Simulation summary

crystal & space group & case & theory & remark & result \\
\hline
gaseous PF3⁻ & - & doublet, anion of: phosphorus trifluoride & ωB97X-D3(BJ) & the ion is at best metastable & harmonic frequency ω_1 (of 6 modes, lowest first) 114 cm⁻¹; harmonic frequency ω_2 (of 6 modes, lowest first) 306 cm⁻¹; harmonic frequency ω_3 (of 6 modes, lowest first) 405 cm⁻¹; harmonic frequency ω_4 (of 6 modes, lowest first) 419 cm⁻¹; harmonic frequency ω_5 (of 6 modes, lowest first) 492 cm⁻¹; harmonic frequency ω_6 (of 6 modes, lowest first) 753 cm⁻¹ \\
epitaxial Nb strained to the in-plane lattice of Fe(100) & - & - & RPBE & the same calculation in r2SCAN+rVV10 missed its lab check on wetting & ΔE per atom for adding monolayer 1 from unstrained bulk metal (< 0 for wetting) 0.04 eV; layer 2 addition energy per atom, relative to the equilibrium bulk metal 0.17 eV; layer 3 addition energy per atom, relative to the equilibrium bulk metal 0.18 eV; Δγ for the first monolayer, bulk-metal reference 0.08 J/m²; adsorption energy per atom of the first monolayer, free-atom reference (positive = exothermic) 6.34 eV; burial energy per atom of the first monolayer, below the substrate's top layer 0.17 eV \\
a-InGaO (In:Ga = 2:1) & - & Ga atom (bonded to 4 O; 3.28 Å from the defect) at an O vacancy holding two H (charge +2; as one H on metal and a hydroxyl; the missing O was bonded to 3 In and 1 Ga; nearest metals In at 2.1 Å, Ga at 2.1 Å, In at 2.4 Å, In at 2.6 Å and In at 3.3 Å) & HSE06 on r2SCAN geometries & such values missed their lab check; a learned potential made the glass & ⁷¹Ga quadrupole coupling constant (C_Q) 17.5 MHz \\
Zn in place of one Ta atom 4.0 Å below the Al-terminated Al3Ta(110) surface & - & - & rev-vdW-DF2 & - & Zn height above the topmost atoms of the clean surface -3.27 Å; off-center displacement of Zn 0.70 Å; nearest Zn–Al separation 2.67 Å; Bader charge on Zn -0.68 e; maximum displacement of the host atoms 0.47 Å \\
reaction cyclo[CH2CHCHCHCHCH]* → C6H6* + H* on Rh(111) precovered with 7.9 CO per nm² & - & 1.01 nm² cell & rev-vdW-DF2 & not checked against measurements & reaction energy with each species adsorbed separately -0.60 eV \\
monoclinic hafnium oxide & - & complex of lanthanum on the hafnium site and a vacancy on the oxygen sublattice (La$_\text{Hf}$–V$_\text{O}$), on the O site with 3 Hf neighbours at a mean 2.08 Å, net spin 0 μB at charge +1 and 1 μB at charge 0 & HSE06 & - & ΔQ in the one-dimensional configuration coordinate diagram (+1/0) 3.38 amu^½ Å; maximum ionic displacement between the +1 and 0 charge states 0.32 Å \\
O_i in amorphous InGaZnO$_{4}$ generated with a cooling rate of 270 K/ps & - & at a site where it rests at charge 0 as a peroxide ion, with O bonded to Zn at 1.94 Å, Zn at 1.98 Å, and O bonded to Zn at 1.93 Å, In at 2.15 Å & HSE06 & a learned potential made the glass; not checked against measurements, and a related check on crystals missed; the RPA puts such levels lower in energy; one site in one model & (0/2-) CTL below the CBM 0.70 eV \\
second transition state in the aqueous cleavage of the Si-H bond of SiHF2-H by water & - & 3 further explicit waters, in pure water, associative path; at this point: Si-H breaks and H transfer & ωB97M-V/SMD//B3LYP-D4 & - & bond order (Wiberg) of the Si–H linkage to the departing fragment 0.39; net atomic charge of the silicon centre from intrinsic atomic orbitals 1.63 e; partial charge on the leaving hydrogen from intrinsic atomic orbital analysis -0.28 e \\
a stack of α-In2Se3-type Ga2Se3 (fourfold side down), α-In2Se3-type Ga2Se3 (fourfold side up) and α-In2Se3-type Ga2Se3 (fourfold side down) (bottom to top) in AbBcA BcAaB AbBcA stacking & - & sites lettered from the bottom, anions in capitals & r2SCAN+rVV10 & not checked against measurements & mean on-site electrostatic potential of layer 2 with respect to that of layer 1 (layers labeled from the bottom) 5.3 mV; interlayer electron transfer from layer 1 up to layer 2 -0.01 ×10¹² cm⁻²; mean on-site electrostatic potential of layer 3 with respect to that of layer 2 (layers labeled from the bottom) -10.5 mV; interlayer electron transfer from layer 2 up to layer 3 0.04 ×10¹² cm⁻² \\
clean W(110) & - & Cl atom (bonded to 3 W of the surface; one of 2 alike) of the adsorbed product of the step MoO2Cl* → MoO2* + Cl* (earlier: MoO2Cl2 dissociates at its bond to Cl), coverage 0.88 per nm² & RPBE ΔSCF on r2SCAN+rVV10 geometries & its lab check passed, but had no case like this; the product may have lower forms & Cl 2p3/2 XPS peak position on a Fermi-referenced binding-energy scale calibrated with one measured line 199.66 eV \\
Si(100)-(2×1), with one H on each dimer atom, after replacing 3.4 H per nm² by F & - & removal of one surface atom as SiF2(g), 1.18 nm² cell & RPBE//r2SCAN+rVV10 & not checked against measurements; an upper bound & E$_{rem}$, lowest value among the sites found, any ligands sourced from the surface 4.30 eV \\
θ-CuGa$_{2}$ & - & r2SCAN structure & LAK + Boltzmann transport with a constant relaxation time & the same calculation in r2SCAN missed its lab check on Hall coefficients for a constant mean free path; a component's sign depends on the scattering that is assumed & ordinary Hall coefficient R$_{0}$ at 295 K in a weak field parallel to a (negative for electron-like carriers) -0.440 ×10⁻¹⁰ m³/C; 295 K low-field ordinary Hall coefficient (B along c, electrons negative, holes positive) 0.252 ×10⁻¹⁰ m³/C; ordinary Hall coefficient R$_{0}$ in the weak-field limit at 295 K, averaged over directions (negative for electron-like carriers) -0.209 ×10⁻¹⁰ m³/C \\
amorphous SiO$_{2}$ at a free-OH density of 1.4 nm⁻² & - & ligand transfer O* + Hhfac → O-H* + hfac*, which hands hfac to a top Si atom (originally bonded to 4 O), 1.45 nm² cell & ωB97M-V//r2SCAN+rVV10 & not checked against measurements; a higher saddle may lie on the way; one patch of a glass that a learned potential made; other bonds change too; the barrier may be largely the molecule's release from another site; the site is in a strained three-membered ring; the surface is metastable, as it has a lower form & activation energy of the reverse reaction 1.54 eV \\
gas-phase reaction RuBr3 + SiH4 → RuHBr2 + SiH3Br & - & - & PBE0-D3(BJ) & not checked against measurements; oxidative addition wasn't searched & H$_{TS}$ − ΣH(separated reactants) at 298 K, one step -11.4 kJ/mol; activation entropy at 298 K and 1 bar for a single step, relative to separated reactants -146 J/(mol K) \\
amorphous In2O3 & - & In atom (bonded to 6 O; 3.44 Å from the defect) at interstitial H (charge -1; as H on metal; nearest metals In at 1.9 Å, In at 1.9 Å, In at 2.7 Å, In at 2.7 Å and In at 3.4 Å) & LAK on r2SCAN geometries & such values missed their lab check, which had only other elements; a learned potential made the glass; usually not the lowest form at this charge; includes a lasting rearrangement of the glass & ¹¹⁵In NQCC (C_Q) -145 MHz \\
electron-impact cracking of GaCl$_{2}$(NSi$_{2}$H$_{6}$) gas to GaCl(NSi$_{2}$H$_{6}$)⁺ + Cl + 2e⁻ & - & - & ωB97M-V//ωB97X-D3(BJ) & not checked against measurements & reaction threshold energy from thermochemistry at 0 K 11.57 eV \\
an O vacancy near the interface of amorphous Al2O3 on amorphous SiO2 & - & 3.0 Å into the amorphous SiO2 from interface 2, at a site bonded to 2 Si & r²SCAN & one site in one model; a metastable level in HSE06; the same calculation in HSE06 missed its lab check & +1/0 CTL referenced to the VBM of amorphous Al$_{2}$O$_{3}$ 1.23 eV \\
polar orthorhombic ZrO$_{2}$ (space group Pca2₁) & - & (001) film at -2% biaxial strain, single domain, axis 1 the long one and 3 along the polarization as counted from fluorite & r²SCAN & not checked against measurements & d$_{33}$,eff of a clamped film along the film normal -1.87 pm/V \\
β-gallium oxide & C2/m, monoclinic & nitrogen interstitial (N$_\text{i}$), charge +2, C1 symmetry, local vibrational mode: the 2nd highest of 2 & r²SCAN & - & mode kinetic energy fraction on the defect N 0.65; fraction of the mode's kinetic energy on one O atom 1.39 Å from the defect N atom 0.21; fraction of the mode's kinetic energy on one O atom 1.30 Å from the defect N atom 0.09 \\
isolated Sc⁰–Hf⁰ atom pair & - & lowest electronic state found, spin-unrestricted & scalar-relativistic Hartree-Fock & unlike r2SCAN's & N$_{α}$ − N$_{β}$ at R = 0.8 Å 1; N$_{α}$ − N$_{β}$ at R = 1 Å 3; N$_{α}$ − N$_{β}$ at R = 1.2 Å 5; N$_{α}$ − N$_{β}$ at R = 1.3 Å 5; N$_{α}$ − N$_{β}$ at R = 1.4 Å 5; N$_{α}$ − N$_{β}$ at R = 1.5 Å 5 \\
a-InZnO (In:Zn = 1:2) & - & O atom (neighbours Zn at 1.94 Å (which has 5 O), In at 2.06 Å (5 O), In at 2.17 Å (4 O), Zn at 2.29 Å (5 O); 3.17 Å from the defect) at an O vacancy (charge +1; the missing O was bonded to 2 In and 2 Zn; nearest metals In at 1.7 Å, Zn at 2.2 Å, Zn at 2.5 Å, In at 2.6 Å and Zn at 2.9 Å) & HSE06 on r2SCAN geometries & not checked against measurements; a learned potential made the glass; it may ionize in a larger cell; this form is never the stable one in HSE06 & oxygen-17 isotropic hyperfine coupling (HFC) -43.5 MHz; oxygen-17 principal hyperfine parameter A of smallest magnitude -27.4 MHz; principal ¹⁷O hyperfine coupling constant of intermediate magnitude -27.6 MHz; principal ¹⁷O HFCC (largest in magnitude) -75.4 MHz \\
ruthenium & P6$_{3}$/mmc, hexagonal & (0001) cleavage through a layer of substitutional Ti on Ru sites, 3.95 Ti per nm² or 1 per 4 primitive cells of the plane, neutral cell, cut between atomic planes 2.13 Å apart & RPBE on rescaled r2SCAN geometries & the same calculation in r2SCAN missed its lab check & E$_{seg}$ per Ti atom (bulk → relaxed cleavage surface, negative values weaken cohesion) -0.18 eV; relative change in relaxed W$_{sep}$ vs. the pure crystal -2.3 % \\
solid Ta(tBu-amd)2(NtBu)F & - & molecular crystal, space group P21/c, 4 formula units per primitive cell, an ordered model of a disordered crystal & r2SCAN-D4//rev-vdW-DF2 & the same calculation in rev-vdW-DF2 missed its lab check on differences between like compounds & ΔE$_{sub}$ (static, no vibrations) 123.2 kJ/mol; sublimation enthalpy at 298 K, estimated as the static lattice energy magnitude minus 2RT 118.2 kJ/mol; ΔE$_{disp}$ (D4 part of the static sublimation energy) 86.2 kJ/mol \\
bare α-Al2O3(0001) & - & surface O atom (bonded to 3 Al, and to Al of the adsorbate; 0.2 Å below the adsorbate-free surface's top heavy atom; one of 3 alike) beside intact adsorbed AlMe3, coverage 0.73 per nm² & r2SCAN on r2SCAN+rVV10 geometries & at best metastable, as a reacted form is lower & ground-state QTAIM charge of O -1.69 e; final-state partial charge on O from Bader analysis, including the charge of the core hole -0.98 e \\
SiH$_{3}$Cl/β-Si$_{3}$N$_{4}$(0001) with 6.0 NH$_{2}$ and 6.0 NH per nm² & - & coverage 0.67 per nm², intact & ωB97M-V//r2SCAN+rVV10 & not checked against measurements & electronic adsorption energy ΔE$_{ads}$, exothermic negative -0.54 eV \\
ordered Hf$_{0.5}$Zr$_{0.5}$O$_{2}$ & Pc, monoclinic & vacancy on the zirconium sublattice (V$_\text{Zr}$), net spin 0 μB at charge -2 and 1 μB at charge -3, in a metastable form at charge -3 & HSE06 & a lower electronic state was found; one charge is never the lowest (negative U); one vibration describes it poorly; such values missed their lab check & HR factor, q = -2, starting at the q = -3 geometry 32; effective vibrational energy ħΩ of the charge -2 state along the -2/-3 configuration coordinate 88 meV; effective vibrational energy ħΩ of the charge -3 state along the -2/-3 configuration coordinate 47 meV \\
amorphous InGaZnO_x (In/Ga/Zn molar ratio 1/3/6) & - & O atom (neighbours Ga at 1.93 Å (which has 4 O), Zn at 1.96 Å (3 O), Zn at 1.97 Å (4 O), In at 2.25 Å (6 O); 2.26 Å from the defect) at an O vacancy (charge 0; the missing O was bonded to 2 In, 1 Ga and 1 Zn; nearest metals Zn at 1.8 Å, In at 1.8 Å, Ga at 2.3 Å, In at 2.6 Å and Zn at 3.3 Å) & LAK with a full core hole on r2SCAN geometries & such values missed their lab check; a learned potential made the glass; it may ionize in a larger cell & oxygen K-edge absorption threshold shift ΔE relative to the same atom in the absence of the defect -0.31 eV; O K-edge XAS centroid shift vs. the same atom in the defect-free structure -0.12 eV \\
aqueous complex formation ([Zn(H$_{2}$O)$_{6}$]^2+ + C$_{4}$H$_{5}$NO$_{4}$^2- = [Zn(C$_{4}$H$_{5}$NO$_{4}$)(H$_{2}$O)$_{3}$] + 3 H$_{2}$O) & - & ligand, in any protonation state: L-aspartate & PBE0-D3(BJ)/SMD//B3LYP-D4 with 12 explicit outer waters & the same calculation in ωB97M-V/SMD missed its lab check; the method's mean absolute error on like measurements is 2.2 log units & log10 of the stability constant at 25 °C 11.9 \\
tungsten disilicide & I4/mmm, tetragonal & substrate-free layer, 0.68 nm thick, parallel to the (110) plane, 3 atomic layers, with 5.6 N atoms/nm² adsorbed in an ordered layer on the top face, 300 K, current along [1-10] & r²SCAN & not checked against measurements & ballistic conductance per width G/W at -0.2 eV relative to the Fermi level 4.88 G₀/nm; ballistic conductance per width G/W at -0.1 eV relative to the Fermi level 5.43 G₀/nm; ballistic conductance per width G/W at +0.1 eV relative to the Fermi level 5.53 G₀/nm; ballistic conductance per width G/W at +0.2 eV relative to the Fermi level 4.71 G₀/nm \\
hydrolytic Si–O scission by H$_{3}$O⁺(aq) in Si(OH)$_{3}$-OPO(OH)$_{2}$ (PSG cluster model) & - & 3 further explicit waters, etchant at 1 mol/L, associative path & r2SCAN-D4/SMD//B3LYP-D4 & this method missed its lab check; the change with temperature is unreliable; probably too high, as the hydronium must stay beside the bond & log10 of the per-bond transition state theory rate in s⁻¹ at 80 °C in 1 M etchant 4.2; log10 of the per-bond transition state theory rate in s⁻¹ at 160 °C in 1 M etchant 3.7 \\
isolated H⁰–O⁰ atom pair & - & lowest electronic state found, relative to the separate atoms & scalar-relativistic MP2 & not checked against measurements & interaction potential at an internuclear distance of 0.05 Å 1738.2 eV; interaction potential at an internuclear distance of 0.07 Å 1125.9 eV; interaction potential at an internuclear distance of 0.1 Å 690.8 eV; interaction potential at an internuclear distance of 0.125 Å 499.1 eV; interaction potential at an internuclear distance of 0.15 Å 376.4 eV; interaction potential at an internuclear distance of 0.2 Å 229.8 eV \\
platinum & Fm$\bar{3}$m, cubic & isolated [100] wire in vacuum, 0.86 nm in diameter,, 15 atoms per repeat & PBEsol & - & mean relative bond-length change Δd/d$_{0}$ on relaxing the ideal bulk-truncated structure -2.2 %; maximum wire width measured from nucleus to nucleus 7.8 Å \\